[HSE06 hybrid DFT] Sc₆BiO₁₂ (R-3), neutral O-site vacancy (3-fold site), relative to the pure elements, supercell of 38 atoms (remark: doubtful: it includes the strain energy of another functional's geometry): formation energy = -2.49 eV